Computed values

Task: estimate the G0W0@ωB97X-D3(BJ)//ωB97X-D3(BJ) result for gaseous Ni(CO)3(thf) (name: tricarbonyl(tetrahydrofuran)nickel) (remark: not checked against measurements).
Answer: ionisation energy of occupied level 13, counted from the highest, degenerate levels grouped 15.7 eV, ionisation energy of occupied level 14, counted from the highest, degenerate levels grouped 16.2 eV, ionisation energy of occupied level 15, counted from the highest, degenerate levels grouped 17.5 eV, ionisation energy of occupied level 16, counted from the highest, degenerate levels grouped 18.5 eV, ionisation energy of occupied level 17, counted from the highest, degenerate levels grouped 18.8 eV and ionisation energy of occupied level 18, counted from the highest, degenerate levels grouped 20.2 eV

Task: estimate the DD-PBE0 result for fluorine incorporated in place of oxygen in an amorphous In-Ga-O network (In-to-Ga ratio of 1 to 5) (in place of an O atom that had three Ga nearest neighbors at 1.83, 1.95 and 1.95 Å) (remark: a learned potential made the glass; not checked against measurements; one site in one model).
Answer: Fermi level, counted upwards from the conduction band minimum, at which the ion takes two electrons and parts into a neutral O vacancy and a distant ion (charge +1) 0.31 eV

Task: estimate the harmonic transition-state theory on r²SCAN+rVV10//rev-vdW-DF2 result for the reaction Mo((CH3)3CN)2(N(CH3)2)2* → Mo((CH3)3CN)(N(CH3)2)2* + (CH3)3CN* on Mo(110) precovered with 14.3 Al per nm² (lateral cell area: 1.75 nm²) (remark: the same calculation in rev-vdW-DF2 missed its lab check on clean surfaces' barriers; the saddle has no imaginary mode on a rigid slab; may be too fast, as any rise to the separated fragments isn't counted).
Answer: lg(k_fwd/s⁻¹) at 200 °C 7.1, lg(k_fwd/s⁻¹) at 300 °C 8.0, lg(k_fwd/s⁻¹) at 400 °C 8.6 and log10 of the fraction of gas-phase collisions with the surface that lead to reaction at 300 °C 0.0

Task: estimate the PBEsol ΔSCF on r²SCAN+rVV10 geometries result for a surface O atom (bonded to H and Ga, and to Hf of the adsorbate; 0.9 Å below the adsorbate-free surface's top heavy atom) beside intact adsorbed Hf(NEtMe)4 on amorphous InGaZnO4 with 6.9 OH per nm² (coverage 0.43 per nm²) (remark: its lab check passed, but had no case like this; one small patch, and a learned potential made the glass; the surface is metastable, as it has a lower form; at best metastable, as a reacted form is lower).
Answer: O 1s binding energy (referenced to the vacuum level of the adsorbate-free surface, calibrated to one measured line) 536.17 eV and ΔEB(O 1s) relative to the substrate line 1.52 eV

Task: estimate the r2SCAN result for Cl substituting for Cu at the Σ5 (310)[001] symmetric tilt grain boundary in θ-CuAl2 (1.1 solute atoms per nm²) (remark: may include another fault beside the boundary).
Answer: minimum Cl–Al separation 2.33 angstrom, minimum Cl–Cu separation 2.41 angstrom and change in grain boundary normal expansion with respect to the clean boundary 0.09 angstrom

Task: estimate the r2SCAN result for an O atom (bonded to 1 In, 1 Ga and 2 Zn; 3.60 Å from the defect) at an O vacancy with one H 3.1 Å away (charge -1; as H on metal; the missing O was bonded to 3 Ga; the metals nearest to the vacant site are Ga at 1.6 Å, Ga at 2.3 Å, Ga at 2.6 Å, Ga at 3.0 Å and Zn at 3.2 Å) in a-In–Ga–Zn–O with cation ratio In:Ga:Zn = 1:4:1 (remark: such values missed their lab check; a learned potential made the glass; it may ionize in a larger cell; metals trap two of the electrons, and in HSE06 such forms are almost never as stable as charge +1; includes a lasting rearrangement of the glass).
Answer: oxygen-17 quadrupolar coupling C_Q 2.65 MHz and EFG asymmetry parameter η 0.39

Task: estimate the CCSD(T) with measured sublimation enthalpies and rev-vdW-DF2's formation energy of the solid result for the reaction Mo(CO)6(g) + 8 SiHCl3(g) → MoSi2(s) + 6 SiCl4(g) + 6 CO(g) + 4 H2(g).
Answer: reaction enthalpy at 298 K 0.90 eV

Q: What does RPBE//rev-vdW-DF2 give for the elementary step *CH3OH → *CH2OH + *H on the Si/Ti-terminated (131) facet of TiSi2 (C54 structure, a < b < c) (remark: not checked against measurements)?
A: The ΔE of reaction with adsorbates at infinite separation is 0.59 eV.

Task: estimate the r²SCAN+rVV10 result for the band of the Cu-O stretch of O bonded to Cu and Mo (one mode per cell) at the reacting site after the step MoO2Cl2 → MoO2Cl* + Cl* on clean Cu(100) surface (A_cell = 1.0 nm²) (remark: the product may have lower forms).
Answer: d_avg of the bonds involved in the stretching mode 2.005 angstrom and bond-projected interatomic force constant in Cartesian coordinates 3.0 eV/Å²

Q: What does r²SCAN-D4//rev-vdW-DF2 give for gaseous GaC9F6H16NO2 in the saturated vapor over solid Ga2(C7H10F6NO2)2(Me)4 (C7H10F6NO2 has SMILES COCCNCC([O-])(C(F)(F)F)C(F)(F)F) (molecular crystal, space group P21/c, 2 formula units per primitive cell, hypothetical packing copied from the In analogue) (remark: the same calculation in rev-vdW-DF2 missed its lab check on differences between like compounds; melting and decomposition are ignored; this method overstates metal-organics' vapor pressures, on average over tenfold; the molecule's bonds changed as the crystal relaxed, so its structure may be wrong; the molecule's bonding changes as it leaves the crystal)?
A: The mole fraction in the saturated vapor at a total pressure of 1 Torr is 1.

Q: What does DD-PBE0 on HSE06 geometries give for a Ta–Sr defect pair (Ta_Hf–Sr_Hf) in baddeleyite-type HfO2 (charge -2, spin 1/2, about C1 symmetry, nucleus: O with 1 Ta at 2.04 Å and 2 Hf at 2.06 to 2.12 Å, 2.04 Å from the atom with the most spin)?
A: The ¹⁷O A_iso is 3.50 MHz, the uniaxial hyperfine constant b of the oxygen-17 nucleus (A∥ = a + 2b) is -3.44 MHz and the N↑ − N↓ in the atom's Voronoi cell is 0.038 electrons.

Q: What does HSE06 on r²SCAN geometries give for a Zn atom (bonded to 4 O at 1.91 to 2.00 Å) in In-Zn-O in the amorphous phase (In:Zn at. ratio 1:2) (quenched, defect-free, sample ID 3) (remark: such values missed their lab check; a learned potential made the glass)?
A: The QCC C_Q for Zn-67 is -17.6 MHz.

Task: estimate the harmonic transition-state theory on optB88-vdW//rev-vdW-DF2 result for the elementary step (CH3)3CNH2* → CH3C(CH2)(CH3)NH2* + H* on CO-covered Rh(111) with 7.9 preadsorbed CO per nm² (lateral cell area: 1.01 nm²) (remark: the same calculation in rev-vdW-DF2 missed its lab check on clean surfaces' barriers; may be too fast, as any rise to the separated fragments isn't counted).
Answer: lg(k_fwd/s⁻¹) at 200 °C 5.2, lg(k_fwd/s⁻¹) at 300 °C 6.5 and lg(k_fwd/s⁻¹) at 400 °C 7.4

Task: estimate the HSE06-D3//r²SCAN+rVV10 result for SiH3(NiPr2) adsorbed on the hydroxylated bixbyite In2O3 (111) surface (3.4 bridging OH nm⁻²) (non-dissociative adsorption, θ = 0.56 nm⁻²) (remark: not checked against measurements; at best metastable, as a reacted form is lower in r2SCAN+rVV10; a bond of the surface opens).
Answer: adsorption energy (negative if bound) -1.26 eV

Q: What does r2SCAN give for a Zn atom (bonded to 4 O; 3.47 Å from the defect) (the lower in shift of 2 such) at an O vacancy holding one H (charge -1; as H on metal; the missing O was bonded to 1 Ga and 3 Zn; nearest metals Zn at 1.5 Å, Ga at 1.7 Å, Zn at 2.0 Å, Zn at 2.3 Å and Ga at 3.5 Å) in a-In–Ga–Zn–O with cation ratio In:Ga:Zn = 1:3:6 (remark: not checked against measurements; a learned potential made the glass; metals trap two of the electrons, and in HSE06 such forms are almost never as stable as charge +1; without the cell's charged background, about 0.2 eV higher per unit of positive charge; with the core hole its sign may differ)?
A: The Zn 1s XPS binding energy shift (initial-state approximation) referenced to the mean of all Zn sites in the defect-free film is -0.15 eV and the defect-induced initial-state shift in the Zn 1s binding energy of the same atom is -0.10 eV.

Q: What does HSE06 on r²SCAN geometries give for an O atom (bonded to 3 In and 1 Zn; 2.69 Å from the defect) at two interstitial H from a split H2 (charge 0; as one H on metal and a hydroxyl; the metals nearest to either H are In at 1.8 Å, Zn at 2.3 Å, Zn at 2.4 Å, In at 2.8 Å and In at 2.8 Å) in In-Zn-O in the amorphous phase (In:Zn at. ratio 5:1) (remark: such values missed their lab check; a learned potential made the glass; the sign means little, as η is near 1)?
A: The oxygen-17 quadrupolar coupling C_Q is -2.62 MHz.

Task: estimate the ωB97M-V/SMD//B3LYP-D4 with no outer waters result for the aqueous [Bi(C6H4O2)(OH)(H2O)2] complex (roughly square pyramidal, singlet, ligand bound by 2 phenolic O; ligand, in any protonation state: catecholate).
Answer: lowest Wiberg bond order from Bi to the ligand's phenolic O 0.52, highest Wiberg bond order from Bi to the ligand's phenolic O 0.53, Wiberg index for the bismuth–hydroxide bond 0.65, lowest Bi–O(H2O) WBI 0.14 and maximum Bi–OH₂ Wiberg bond index 0.15

Q: What does LDA give for tetragonal P42/nmc Hf0.5Zr0.5O2 with Al substituting 3.12% of the cation sites and H substituting 1.56% of the anion sites (zero pressure, one Zr16Hf15AlO63H SQS) (remark: not checked against measurements)?
A: The shortest lattice parameter of the pseudocubic cell is 5.008 angstrom, the intermediate axis length of the pseudocubic unit cell is 5.010 angstrom and the largest pseudocubic lattice parameter is 5.090 angstrom.

Task: estimate the optB88-vdW//rev-vdW-DF2 result for dissociation of adsorbed Al(CH3)Cl2 into adsorbed AlCl2 and CH3 on the Al-terminated (110) surface of D0₂₃ ZrAl3 (remark: this method puts whole depositions too far uphill).
Answer: ΔE of reaction with adsorbates at infinite separation 0.34 eV

Task: estimate the HSE06 on r²SCAN+rVV10 geometries result for the Ta-on-Hf, N-on-O substitutional pair at the (100)-oriented 180° wall in ferroelectric orthorhombic (Pca2₁) HfO2 (reversed-tetragonal wall with registered polar layers, Q = 0, defect parts at (0, 0, 0) and (0.25, -0.25, 0.25) in the non-polar parent's cell, O on a 3-fold site, one defect per 51 Å² of domain wall) (remark: not checked against measurements; the wall slides freely from some places).
Answer: E_bind (defect–wall, positive when attractive) 0.116 eV

Task: estimate the RPBE on r²SCAN geometries result for gold impurity atoms dissolved in TiB2 (P6/mmm) (element-rich limits at μi = μi(pure element) or where a vacancy formation energy reaches zero, other compounds neglected) (remark: the same calculation in r2SCAN missed its lab check; may not be converged with the cell's size; this route is in doubt).
Answer: Ti-rich equilibrium activation enthalpy of diffusion via V_Ti, with its most stable site as the zero of energy 11.56 eV and activation energy for Ti-vacancy-mediated diffusion at equilibrium under B-rich conditions, referenced to the most stable site 6.32 eV

Q: What does r²SCAN+rVV10 give for an N atom (in C10H29N5Ta; bonded to 2 C and Ta; N-C 1.45 to 1.46 Å, N-Ta 2.06 Å; one of 2 alike) of reacted Ta(NMe2)5 (split into C8H23N4Ta (on N and Si), H (on N) and C2H6N (on Si)) on pristine (0001) facet of β-phase Si3N4 (adsorbate coverage of 0.67 per nm²) (remark: the surface is metastable, as it has a lower form; other products may be lower)?
A: The vertical distance above the highest heavy atom of the adsorbate-free surface is 3.6 angstrom.

Task: estimate the r²SCAN with half a core hole result for an O atom (neighbours Ga at 1.85 Å (which has 4 O), Zn at 1.95 Å (4 O), In at 2.16 Å (5 O)) in amorphous In-Ga-Zn oxide (In:Ga:Zn = 3:2:1) (defect-free, quenched sample 1, 1 eV broadening, energy scale calibrated to ZnO's measured peak) (remark: such values missed their lab check; a learned potential made the glass).
Answer: oxygen K-edge photoabsorption onset (defined by σ reaching 0.25 Mb) 531.40 eV, E_centroid (O K-edge XAS, 528–548 eV) 538.74 eV, photon energy of the 1st of 3 absorption maxima at the oxygen K edge 534.2 eV, energy position of oxygen K-edge XANES peak 2 of 3 538.0 eV and O K-edge photoabsorption peak location (no. 3 of 3) 544.9 eV

Task: estimate the HSE06 result for a Ti-on-B substitution (Ti_B) in BN (F-43m) (charge -1, spin 1, about Td symmetry, nucleus: B with 4 N at 1.56 to 1.57 Å, 3.61 Å from the atom with the most spin, mean of 6 alike).
Answer: e²qQ/h for ¹¹B -0.19 MHz and N↑ − N↓ in the atom's Voronoi cell 0.001 electrons

Q: What does r²SCAN+rVV10 give for the O2/monoclinic ZrO2(001) adsorption system, bare surface (non-dissociative adsorption, θ = 0.93 nm⁻²) (remark: the surface is metastable, as it has a lower form)?
A: The length of the shortest adsorbate-to-surface O-Zr bond is 2.63 angstrom and the largest adsorption-induced change in O-O bond length is -0.001 angstrom.

Task: estimate the HSE06 result for Ir on Al's site in wurtzite AlN (P63mc) (charge 0, spin 1, about C3v symmetry, nucleus: Al with 4 N at 1.89 to 1.90 Å, 5.4 Å from the atom with the most spin, mean of 3 alike) (remark: the isotropic part lacks core polarization).
Answer: ²⁷Al isotropic hyperfine coupling constant 0.38 MHz and ²⁷Al anisotropic hyperfine constant b (A∥ = a + 2b) 0.13 MHz

Task: estimate the r²SCAN+rVV10 result for one Ne atom in amorphous GeS2 (at one cell's bottleneck, in a ring of 9 Ge and 9 S atoms, centred 2.63 Å from the nearest atom of the undisturbed glass, closest contact Ne to S 2.94 Å, at the transition state) (remark: a learned potential made the glass).
Answer: Bader atomic charge Q(Ne) -0.04 e, max. glass-atom displacement 0.32 angstrom and glass strain energy 0.07 eV

Task: estimate the rev-vdW-DF2 result for an ordered monolayer of the amine C10H6F17N (R-NH2 → RNH2*, R = 1H,1H,2H,2H-perfluorodecyl) on clean (100) facet of MgO (coverage 3.25 molecules nm⁻², 2 per surface cell) (remark: this kind of calculation missed its lab check).
Answer: film thickness from the topmost atom of the uncoated substrate to the topmost atom of the monolayer, ignoring hydrogen 13.9 angstrom

Q: What does r²SCAN on HSE06 geometries give for a H–H defect pair (H_i–H_i) in theta-Al2O3 (charge +1, spin 1/2, about C1 symmetry, nucleus: H with 1 O at 1.55 Å, part of the defect and with the most spin) (remark: this charge is never the stable one)?
A: The isotropic ¹H HFCC a_iso is 1013 MHz, the electron–nuclear dipolar coupling A_dip of ¹H (A∥ = A_iso + 2A_dip) is 7.98 MHz and the N↑ − N↓ in the atom's Voronoi cell is 0.546 electrons.

Task: estimate the DD-r²SCAN result for a H–As defect pair (H_i–As_C) in cubic diamond (C) (overall spin moment 0 μB when the defect charge is +2, 1 μB when it is +1) (remark: the pair isn't bound at some charges; from an extrapolated curve; such barriers missed their lab check, and real ones can be far lower).
Answer: Eb,n (classical, CC diagram, q = +2 before capture) 0.72 eV

Task: estimate the HSE06-D3(BJ)//r²SCAN+rVV10 with a ωB97M-V cluster correction result for the etch step (*Si)2(*SiCl)Si• + Cl2(g) → (*Si)2(*SiCl)SiCl + Cl(g) (the dangling bond taking Cl from Cl2) on Cl/Si(100)-(2×1) with Cl-Si-Si-Cl dimers (1.18 nm² slab model) (remark: r2SCAN+rVV10 missed its lab check on barriers; a higher saddle may lie on the way; its electronic state is in doubt; semilocal DFT tends to lower or remove radicals' barriers; without the halogen atom's spin-orbit coupling).
Answer: relative TS energy (separated reactants = 0) 0.20 eV

Task: estimate the PBEsol result for perovskite SrTiO3 with 1 Sr replaced by Nd and 1 Ti by Al in a supercell of 8 formula units (one quasirandom arrangement, vanishing stress tensor, sp. gr. P1) (remark: not checked against measurements).
Answer: lowest Γ-point optical phonon frequency (40-atom cell, no LO-TO splitting) 29 cm-1 and frequency of the hardest optical Γ mode in the 40-atom cell with no LO-TO correction 818 cm-1